Computed values

Calculations on GaPt7 (No. 225) with r²SCAN yield a r2SCAN logarithmically averaged phonon energy ħω_log of 8.6 meV, a defect-free London length λL with the r2SCAN functional of 47 nm, an intrinsic coherence length ξ0 from r²SCAN of 205 nm, a superconducting gap variation over the Fermi surface (r2SCAN) of 72 %, a twice the first moment of the Eliashberg function α²F(ω) in r2SCAN of 75 meV² and a thermodynamic critical field μ₀H_c(T = 0 K) of 27 mT.
With r²SCAN, we obtain for Tc7MoZr2Sc2 (No. 160) a r2SCAN logarithmically averaged phonon energy ħω_log of 14.8 meV, a defect-free London length λL with the r2SCAN functional of 66 nm, an intrinsic coherence length ξ0 from r²SCAN of 14 nm, a superconducting gap variation over the Fermi surface (r2SCAN) of 31 %, a twice the first moment of the Eliashberg function α²F(ω) in r2SCAN of 367 meV² and a clean-limit depairing current density of 160 MA/cm².
Calculations on IrLaSi2 (No. 63) with r²SCAN yield a r2SCAN logarithmically averaged phonon energy ħω_log of 16.6 meV, a defect-free London length λL with the r2SCAN functional of 54 nm, an intrinsic coherence length ξ0 from r²SCAN of 157 nm, a superconducting gap variation over the Fermi surface (r2SCAN) of 36 % and a twice the first moment of the Eliashberg function α²F(ω) in r2SCAN of 327 meV².
Calculations on AlY2Si3 (No. 191) with r²SCAN yield a r2SCAN logarithmically averaged phonon energy ħω_log of 18.1 meV, a defect-free London length λL with the r2SCAN functional of 52 nm, an intrinsic coherence length ξ0 from r²SCAN of 106 nm, a superconducting gap variation over the Fermi surface (r2SCAN) of 23 % and a twice the first moment of the Eliashberg function α²F(ω) in r2SCAN of 461 meV².
With r²SCAN, we obtain for L12 Pt3Zn (Pm-3m) a r2SCAN logarithmically averaged phonon energy ħω_log of 11.2 meV, a defect-free London length λL with the r2SCAN functional of 37 nm, an intrinsic coherence length ξ0 from r²SCAN of 326 nm, a superconducting gap variation over the Fermi surface (r2SCAN) of 77 %, a twice the first moment of the Eliashberg function α²F(ω) in r2SCAN of 91 meV² and a thermodynamic critical field μ₀H_c(T = 0 K) of 21 mT.
Calculations on AlNb12Ge2Te (No. 202) with r²SCAN yield a r2SCAN logarithmically averaged phonon energy ħω_log of 17.0 meV, a defect-free London length λL with the r2SCAN functional of 100 nm, an intrinsic coherence length ξ0 from r²SCAN of 4 nm, a superconducting gap variation over the Fermi surface (r2SCAN) of 24 % and a twice the first moment of the Eliashberg function α²F(ω) in r2SCAN of 574 meV².
With r²SCAN, we obtain for Tl2AcSr (No. 38) a r2SCAN logarithmically averaged phonon energy ħω_log of 5.9 meV, a defect-free London length λL with the r2SCAN functional of 92 nm, an intrinsic coherence length ξ0 from r²SCAN of 586 nm and a twice the first moment of the Eliashberg function α²F(ω) in r2SCAN of 27 meV².
With r²SCAN, we obtain for AgCdAl8 (R3m) a r2SCAN logarithmically averaged phonon energy ħω_log of 21.2 meV, a defect-free London length λL with the r2SCAN functional of 29 nm, an intrinsic coherence length ξ0 from r²SCAN of 3508 nm and a twice the first moment of the Eliashberg function α²F(ω) in r2SCAN of 295 meV².
With r²SCAN, we obtain for Zn2Nb7Y (No. 123) a r2SCAN logarithmically averaged phonon energy ħω_log of 10.6 meV, an intrinsic London penetration depth of 66 nm, an intrinsic coherence length ξ0 from r²SCAN of 9 nm, a superconducting gap variation over the Fermi surface (r2SCAN) of 29 % and a twice the first moment of the Eliashberg function α²F(ω) in r2SCAN of 358 meV².
With r²SCAN, we obtain for InRh4Ti2Li (No. 123) a r2SCAN logarithmically averaged phonon energy ħω_log of 17.9 meV and a λ⟨ω²⟩ of 43 meV².
Calculations on Rh3YB2 (No. 191) with r²SCAN yield a r2SCAN logarithmically averaged phonon energy ħω_log of 13.5 meV, a defect-free London length λL with the r2SCAN functional of 53 nm, an intrinsic coherence length ξ0 from r²SCAN of 100 nm, a superconducting gap variation over the Fermi surface (r2SCAN) of 96 % and a twice the first moment of the Eliashberg function α²F(ω) in r2SCAN of 429 meV².
Calculations on PbTh2 (No. 139) with r²SCAN yield a r2SCAN logarithmically averaged phonon energy ħω_log of 7.8 meV and a λ⟨ω²⟩ of 33 meV².
With r²SCAN, we obtain for ScZrTc4 (F-43m) a r2SCAN logarithmically averaged phonon energy ħω_log of 12.7 meV, a defect-free London length λL with the r2SCAN functional of 60 nm, an intrinsic coherence length ξ0 from r²SCAN of 8 nm, a superconducting gap variation over the Fermi surface (r2SCAN) of 27 %, a twice the first moment of the Eliashberg function α²F(ω) in r2SCAN of 441 meV² and a clean-limit depairing current density of 341 MA/cm².
Calculations on D022 TlPd3 with r²SCAN yield a r2SCAN logarithmically averaged phonon energy ħω_log of 11.5 meV and a λ⟨ω²⟩ of 24 meV².
With r²SCAN, we obtain for In2Mg (No. 65) a r2SCAN logarithmically averaged phonon energy ħω_log of 8.2 meV, a defect-free London length λL with the r2SCAN functional of 30 nm, an intrinsic coherence length ξ0 from r²SCAN of 755 nm, a superconducting gap variation over the Fermi surface (r2SCAN) of 36 % and a twice the first moment of the Eliashberg function α²F(ω) in r2SCAN of 77 meV².
Calculations on CaSiH (Cmcm) with r²SCAN yield a r2SCAN logarithmically averaged phonon energy ħω_log of 19.0 meV, a defect-free London length λL with the r2SCAN functional of 59 nm, an intrinsic coherence length ξ0 from r²SCAN of 271 nm, a superconducting gap variation over the Fermi surface (r2SCAN) of 74 % and a twice the first moment of the Eliashberg function α²F(ω) in r2SCAN of 628 meV².
Calculations on BiPb3ScTh3 (No. 160) with r²SCAN yield a r2SCAN logarithmically averaged phonon energy ħω_log of 10.7 meV and a twice the first moment of the Eliashberg function α²F(ω) in r2SCAN of 18 meV².
Calculations on IrLi2N (No. 71) with r²SCAN yield a r2SCAN logarithmically averaged phonon energy ħω_log of 13.6 meV, a defect-free London length λL with the r2SCAN functional of 34 nm, an intrinsic coherence length ξ0 from r²SCAN of 5513 nm, a superconducting gap variation over the Fermi surface (r2SCAN) of 238 % and a twice the first moment of the Eliashberg function α²F(ω) in r2SCAN of 540 meV².
With r²SCAN, we obtain for PbLa3O (No. 221) a r2SCAN logarithmically averaged phonon energy ħω_log of 10.6 meV, a defect-free London length λL with the r2SCAN functional of 56 nm, an intrinsic coherence length ξ0 from r²SCAN of 92 nm, a superconducting gap variation over the Fermi surface (r2SCAN) of 27 %, a twice the first moment of the Eliashberg function α²F(ω) in r2SCAN of 173 meV² and a clean-limit depairing current density of 35 MA/cm².
With r²SCAN, we obtain for Ti3Te (No. 221) a r2SCAN logarithmically averaged phonon energy ħω_log of 4.3 meV, a defect-free London length λL with the r2SCAN functional of 76 nm, an intrinsic coherence length ξ0 from r²SCAN of 14 nm, a superconducting gap variation over the Fermi surface (r2SCAN) of 42 % and a twice the first moment of the Eliashberg function α²F(ω) in r2SCAN of 312 meV².
With r²SCAN, we obtain for ZrTiNb4 (P-3m1) a r2SCAN logarithmically averaged phonon energy ħω_log of 13.1 meV, a defect-free London length λL with the r2SCAN functional of 67 nm, an intrinsic coherence length ξ0 from r²SCAN of 12 nm, a superconducting gap variation over the Fermi surface (r2SCAN) of 18 % and a twice the first moment of the Eliashberg function α²F(ω) in r2SCAN of 310 meV².
Calculations on MoErC2 (No. 62) with r²SCAN yield a r2SCAN logarithmically averaged phonon energy ħω_log of 34.1 meV, a defect-free London length λL with the r2SCAN functional of 73 nm, an intrinsic coherence length ξ0 from r²SCAN of 125 nm, a superconducting gap variation over the Fermi surface (r2SCAN) of 30 %, a twice the first moment of the Eliashberg function α²F(ω) in r2SCAN of 1159 meV² and a clean-limit depairing current density of 15 MA/cm².
Calculations on CdCu2Zr (No. 225) with r²SCAN yield a r2SCAN logarithmically averaged phonon energy ħω_log of 13.0 meV, a twice the first moment of the Eliashberg function α²F(ω) in r2SCAN of 60 meV² and a thermodynamic critical field μ₀H_c(T = 0 K) of 0 mT.
With r²SCAN, we obtain for RuYH3 (No. 63) a r2SCAN logarithmically averaged phonon energy ħω_log of 13.8 meV, a defect-free London length λL with the r2SCAN functional of 77 nm, an intrinsic coherence length ξ0 from r²SCAN of 139 nm, a superconducting gap variation over the Fermi surface (r2SCAN) of 207 % and a twice the first moment of the Eliashberg function α²F(ω) in r2SCAN of 1289 meV².
With r²SCAN, we obtain for LiPd2H2 (I4/mmm) a r2SCAN logarithmically averaged phonon energy ħω_log of 34.8 meV, a defect-free London length λL with the r2SCAN functional of 44 nm, an intrinsic coherence length ξ0 from r²SCAN of 537 nm, a superconducting gap variation over the Fermi surface (r2SCAN) of 158 % and a twice the first moment of the Eliashberg function α²F(ω) in r2SCAN of 1841 meV².
Calculations on Ti2NbN3 (P63/mmc) with r²SCAN yield a r2SCAN logarithmically averaged phonon energy ħω_log of 33.5 meV, a defect-free London length λL with the r2SCAN functional of 79 nm, an intrinsic coherence length ξ0 from r²SCAN of 71 nm, a superconducting gap variation over the Fermi surface (r2SCAN) of 66 % and a twice the first moment of the Eliashberg function α²F(ω) in r2SCAN of 946 meV².
Calculations on YMgSn (I4/mmm) with r²SCAN yield a r2SCAN logarithmically averaged phonon energy ħω_log of 15.7 meV and a twice the first moment of the Eliashberg function α²F(ω) in r2SCAN of 66 meV².
Calculations on La2AcIn (P4/mmm) with r²SCAN yield a r2SCAN logarithmically averaged phonon energy ħω_log of 6.2 meV, a defect-free London length λL with the r2SCAN functional of 93 nm, an intrinsic coherence length ξ0 from r²SCAN of 7 nm, a superconducting gap variation over the Fermi surface (r2SCAN) of 19 % and a twice the first moment of the Eliashberg function α²F(ω) in r2SCAN of 116 meV².
Calculations on TbSc4S5 (R-3m) with r²SCAN yield a r2SCAN logarithmically averaged phonon energy ħω_log of 15.4 meV, a defect-free London length λL with the r2SCAN functional of 43 nm, an intrinsic coherence length ξ0 from r²SCAN of 69 nm, a superconducting gap variation over the Fermi surface (r2SCAN) of 48 % and a twice the first moment of the Eliashberg function α²F(ω) in r2SCAN of 304 meV².
Calculations on MoB3 (R-3m) with r²SCAN yield a r2SCAN logarithmically averaged phonon energy ħω_log of 40.3 meV, a defect-free London length λL with the r2SCAN functional of 39 nm, an intrinsic coherence length ξ0 from r²SCAN of 745 nm, a superconducting gap variation over the Fermi surface (r2SCAN) of 73 % and a twice the first moment of the Eliashberg function α²F(ω) in r2SCAN of 1160 meV².
With r²SCAN, we obtain for Rh3SmB2 (No. 191) a r2SCAN logarithmically averaged phonon energy ħω_log of 14.0 meV, a defect-free London length λL with the r2SCAN functional of 52 nm, an intrinsic coherence length ξ0 from r²SCAN of 115 nm, a superconducting gap variation over the Fermi surface (r2SCAN) of 92 %, a twice the first moment of the Eliashberg function α²F(ω) in r2SCAN of 428 meV² and a thermodynamic critical field μ₀H_c(T = 0 K) of 43 mT.
Calculations on Ba2ZrNb4O9 (P4/mmm) with r²SCAN yield a r2SCAN logarithmically averaged phonon energy ħω_log of 29.6 meV and a twice the first moment of the Eliashberg function α²F(ω) in r2SCAN of 314 meV².